m-zirconium(IV) oxide, strontium-for-zirconium substitution, energetically preferred configuration in each charge state / HSE06 (remark: not checked against measurements) / hydrostatic strain-induced shift in formation energy for charge state q = -2 at ΔV/V = -1.5%, with E$_F$ at the valence band maximum: 260 meV / hydrostatic strain-induced shift in formation energy for charge state q = -2 at ΔV/V = +1.5%, with E$_F$ at the valence band maximum: -253 meV / ΔE$_{form}$ (-2% biaxial strain, (001) plane, q = -2, E$_F$ at VBM): 648 meV / ΔE$_{form}$ (+2% biaxial strain, (001) plane, q = -2, E$_F$ at VBM): -586 meV / formation energy change ΔE$_{form}$ at the VBM for defect charge -2 (uniaxial stress ∥ [100], -1% strain): 142 meV / formation energy change ΔE$_{form}$ at the VBM for defect charge -2 (uniaxial stress ∥ [100], +1% strain): -149 meV
oxygen interstitial (O_i) in a-In-Ga-Zn-O with In:Ga:Zn = 3:2:1, at a site where it rests at charge 0 as a peroxide ion, with O bonded to In at 2.15 Å, Zn at 2.17 Å, In at 2.55 Å, and O bonded to Ga at 1.88 Å, Zn at 2.19 Å, Fermi level at the conduction band minimum, against ½O2 / DD-PBE0 (remark: a learned potential made the glass; not checked against measurements, and a related check on crystals missed; one site in one model) / formation energy in charge state 0: 0.80 eV / formation energy in charge state -2: -1.56 eV
Mo(110) + 0.9 F nm⁻² (terrace), etch step *MoOF2 + *F → MoOF3(g) (the Mo is an adatom, and takes F from the terrace), surface unit cell of 1.12 nm² / RPBE//r2SCAN+rVV10 (remark: not checked against measurements) / E$_{act}$: 0.43 eV
Mg/Nb co-substituted Pca2₁ ZrO$_2$ (Mg on 3.12% of cation sites, Nb on 6.25% of cation sites), stress-free, Zr$_{29}$Nb$_2$MgO$_{64}$ SQS supercell, one configuration / r2SCAN+rVV10 / effective coordination number of oxygen: 3.4 / average bond distance of O to its bonded neighbors: 2.135 Å
rhombohedral lanthanum aluminium oxide in R$\bar{3}$c, rhombohedral, oxygen–aluminum divacancy, charge -1, atom: Al with 6 O at 1.82 to 1.92 Å, 3.8 Å from the defect / r2SCAN ΔSCF (remark: such values missed their lab check, which had only other elements) / Al 2p core-level shift relative to the perfect crystal: -0.44 eV / initial-state Al 2p binding-energy shift with respect to the pristine crystal: -0.42 eV / core-hole screening component of the aluminum 2p XPS chemical shift vs. the defect-free crystal: -0.02 eV
monocation [Fe(C$_6$H$_4$N$_3$)(H$_2$O)$_5$]⁺ in water solution, octahedral, quintet, ligand bound by 1 ring N; ligand, in any protonation state: benzotriazole / ωB97M-V/SMD//B3LYP-D4 with 12 explicit outer waters / total IAO charge of the explicit outer hydration shell: 0.24 e
P2O5-SiO2 glass with an atomic ratio Si:P of 8:1 (model composition Si$_{32}$P$_4$O$_{74}$), reaction P-O + H2 → P-H + H-O of one molecule with one P-O bond, one representative bond, r = 1.55 Å, attacked atom P (neighbors O ×4), leaving atom O (neighbors P ×1, Si ×1, bond angle 145°) / PBE0-D3(BJ) on r2SCAN+rVV10 geometries (remark: the glass is a bond-switching model) / calculated band gap at Γ of the host cell before the molecule is added: 7.79 eV / calculated band gap E$_g$ of the simulation cell (Γ point, pre-reactive complex): 7.69 eV / calculated Γ-point band gap of the product supercell: 7.91 eV
cubic carbon (C) in Fd$\bar{3}$m, cubic, substitutional chlorine impurity, q = +1, defect density 1×10²⁰ cm⁻³, without phonon-carrier scattering / r2SCAN + T-matrix and Boltzmann transport (remark: this method missed its lab check on dopants that give free carriers) / average mass-only phonon-defect scattering rate at 4 THz: 0.18 ns⁻¹ / average mass-only phonon-defect scattering rate at 6 THz: 1.1 ns⁻¹ / average mass-only phonon-defect scattering rate at 8 THz: 5.0 ns⁻¹ / average mass-only phonon-defect scattering rate at 12 THz: 82 ns⁻¹ / average mass-only phonon-defect scattering rate at 16 THz: 140 ns⁻¹ / average mass-only phonon-defect scattering rate at 24 THz: 68 ns⁻¹
noncrystalline SiO$_2$ surface with 4.1 OH per 100 Å², etch step (*O)Si(OH)3 + H3PO4(g) → *OH + Si(OH)3(OPO(OH)2)(g) (H3PO4 breaking the last Si-O back bond; once the site has reacted with 2 H2O), Si site with initial Si-O bond lengths of 1.61, 1.61, 1.63 and 1.65 Å, cleavage of the 1.63 Å bond, 1.45 nm² surface cell / HSE06-D3(BJ)//r2SCAN+rVV10 with a ωB97M-V cluster correction (remark: not checked against measurements; one patch of a glass that a learned potential made; one site of one small amorphous model; the surface is metastable, as it has a lower form) / E$_{ads}$ = E(surface + reactant) − E(surface) − E(reactant): -1.58 eV / reaction energy from separated reactants to separated products: 0.44 eV / adsorbed product complex energy with respect to the isolated reactants: -0.77 eV / E$_{des}$ of the gaseous product: 1.22 eV
non-crystalline HfO$_2$ with 6.7 surface OH groups per square nanometer, reaction O-H* + Hf(NEtMe)4 → O-Hf(NEtMe)3* + HNEtMe (Hf(NEtMe)4 = tetrakis(ethylmethylamido)hafnium) at a full inhibitor layer of butylphosphonic acid (bound by BuPO3H2 + OH* → PC4H10O3* + H2O; 3.3 per nm²), less one molecule per cell,, 1.19 nm² surface unit cell, gas-phase pressure of 10 Pa / transition-state theory on optB88-vdW//r2SCAN+rVV10 (remark: not checked against measurements; one patch of a glass that a learned potential made; with estimated vibrations) / log10 of the surface reaction rate constant relative to the adsorbed state, k in s⁻¹, T = 250 °C: 3.9
non-crystalline In–Ga–Zn oxide with [In]:[Ga]:[Zn] = 10:1:1, O atom (bonded to 4 In; 3.93 Å from the defect) at an O vacancy (charge 0; the missing O was bonded to 4 In; nearest metals In at 2.0 Å, In at 2.0 Å, In at 2.5 Å, In at 3.0 Å and Zn at 3.4 Å) / LAK on r2SCAN geometries (remark: such values missed their lab check; a learned potential made the glass; it may ionize in a larger cell) / electric quadrupole coupling constant C_Q of the O-17 nucleus: -1.95 MHz
the Si vacancy on Sc/Si-terminated CrB-type ScSi(010), ideal cut, lowest-energy termination / r2SCAN (remark: not checked against measurements; uses lower magnetic states in which it wasn't relaxed) / 300 °C effective formation energy referred to the bulk crystal at stoichiometry: 1.83 eV
Hf$_{0.5}$Zr$_{0.5}$O$_2$ in the monoclinic P21/c phase, V substituting on 12.5% of cation sites and N on 6.25% of anion sites, stress-free, Hf$_{14}$Zr$_{14}$V$_4$O$_{60}$N$_4$ SQS supercell, one configuration / r2SCAN+rVV10 / mean strain-clamped static permittivity, electronic plus ionic: 20.2 / lowest principal static κ at fixed strain: 16.5 / intermediate principal static dielectric constant at constant strain: 21.8 / maximum principal value of the clamped static dielectric tensor (constant strain): 22.4
clean (111) surface of copper, reaction HfCl4 → HfCl3* + Cl* at a full inhibitor layer of acetylacetone (enol) (bound by Hacac → C5H7O2* + ½ H2; 2.7 per nm²), 1.48 nm² surface unit cell / optB88-vdW//r2SCAN+rVV10 (remark: not checked against measurements; the inhibitors move aside, over an unknown barrier) / E$_{TS}$ − E(separated reactants): -1.63 eV / transition-state energy relative to the adsorbed state: 0.23 eV / ΔE$_{TS}$ = E$_{TS}$(with inhibitor) − E$_{TS}$(without inhibitor), best site on each surface: -0.93 eV / energy of the adsorbed products relative to the separated reactants: -2.44 eV
amorphous indium gallium oxide with an atomic In:Ga ratio of 3:1, O atom (bonded to 4 In at 2.09 to 2.33 Å), pristine structure from quench run 2 / LAK on r2SCAN geometries (remark: such values missed their lab check; a learned potential made the glass) / electric quadrupole coupling constant C_Q of the O-17 nucleus: 3.39 MHz
interstitial N$_2$ in an amorphous In–Ga–Zn oxide with atomic ratio In:Ga:Zn = 1:1:2, cavity-adjacent position occupied in the 0 charge state by molecular N$_2$, both N atoms uncoordinated by metal, ε$_F$ at the CBM, chemical potential taken from N$_2$ gas / HISS (remark: a learned potential made the glass; not checked against measurements; without dispersion; one site in one model; includes a lasting rearrangement of the glass) / formation energy in charge state 0: 1.00 eV
aqueous reaction H2O + Si(OH)3(OSi(OH)2(NHSiH3)) → SiH3(NH2) + Si(OH)3(OSi(OH)3), 1 molar in pure water, molecules treated as undissociated, explicit solvent omitted / DLPNO-CCSD(T)/CBS//B3LYP-D4 plus ωB97M-V/SMD solvation (remark: checked against only a few measurements) / ΔG at 25 °C: -32.6 kJ/mol
hexagonal aluminium nitride (AlN) in P6$_3$mc, hexagonal, decohesion at a (10$\bar{1}$0) layer of yttrium atoms substituting for aluminum, wurtzite phase, Y areal density 1.62 nm⁻² (1 per 4 in-plane primitive cells), neutral supercell, cleavage plane between atomic layers separated by 1.79 Å, mixed Al/N termination on each side, Y in the uncleaved crystal / r2SCAN / Bader charge on Y: 1.96 e / d$_{min}$(Y-N): 2.162 Å / out-of-plane expansion at the sheet: 0.12 Å
zinc-blende Si$_{0.5}$Ge$_{0.5}$, silicon–germanium divacancy, an ordered alloy, charge -2, spin 1, about Cs symmetry, nucleus: Ge with 3 Si at 2.41 to 2.44 Å, 3.41 Å from the atom with the most spin / HSE06 / Voronoi spin population of the atom: 0.263 electrons / integrated s spin density inside the atomic PAW sphere: 0.063 electrons / p contribution to the site's PAW-sphere spin magnetisation: 0.100 electrons / d-projected spin magnetization within the atom's PAW sphere: 0.002 electrons
diamond cubic elemental silicon, cobalt at an interstitial site, energetically preferred configuration in each charge state / HSE06 / principal value of the isotropic elastic dipole tensor, P, for q = +1 and E$_F$ = E$_{VBM}$ (positive = expansive): 2.7 eV
low-density amorphous InGaZnO$_4$ (4.75 g/cm³), O atom (bonded to 3 In and 1 Ga; 2.45 Å from the defect) at interstitial H (charge -1; as a hydroxyl; nearest metals Zn at 2.4 Å, In at 2.5 Å, Zn at 2.5 Å, Zn at 2.9 Å and Ga at 3.1 Å) / HSE06 on r2SCAN geometries (remark: such values missed their lab check; a learned potential made the glass; metals trap two of the electrons, and in HSE06 such forms are almost never as stable as charge +1) / electric quadrupole coupling constant C_Q of the O-17 nucleus: 2.18 MHz
bare TiN(100), Cl atom (bonded to Si, and to Ti of the surface) of intact adsorbed SiMe3Cl, coverage 0.86 per nm² / PBEsol ΔSCF on r2SCAN+rVV10 geometries (remark: its lab check passed, but had no case like this; at best metastable, as a reacted form is lower; the hole is probably overscreened in this small cell) / Cl 2p3/2 core-electron binding energy (CEBE) from E$_F$ on a scale anchored to one measured line: 201.19 eV
hexagonal molybdenum monophosphide (MoP) in P$\bar{6}$m2, hexagonal, free-standing wire, 0.81 nm across and running along [10$\bar{1}$0],, wire stoichiometry Mo$_{10}$P$_{10}$, 20-atom 1D unit cell, axial current, 300 K, resolved by projection on spheres around the atoms / r2SCAN (remark: partly reconstructed from the ideal cut; gapped, so only thermal carriers conduct and the value is very unsure; another spin state competes) / proportion of the total ballistic conductance G$_{bal}$ on atoms with reduced coordination: 91.0 %
CdF$_2$(111) facet, reaction Cd* + 2 F* + 2 Al(CH3)3(g) → Cd vacancy + Cd(CH3)2(g) + 2 AlF(CH3)2(g) at a top Cd atom (originally bonded to 7 F), surface unit cell of 1.50 nm² / RPBE//r2SCAN+rVV10 (remark: r2SCAN+rVV10 missed its lab check on which materials etch) / overall reaction energy, normalised to the number of atoms removed: -0.26 eV